DFT results

a (11-24) grain boundary in Ru | r2SCAN (on a learned potential's structure, cutoff ev: 500, lead ang: 26, transmission mesh ang: 130) | GB resistance-area product (RA): 0.682 fΩ m²